[r2SCAN+SOC] tetragonal CuAuPt4(110) surface (P4/mmm, #123), 7.8-Å-thick slab: density of states within about 0.2 eV of the Fermi level = 0.987 states/eV per atom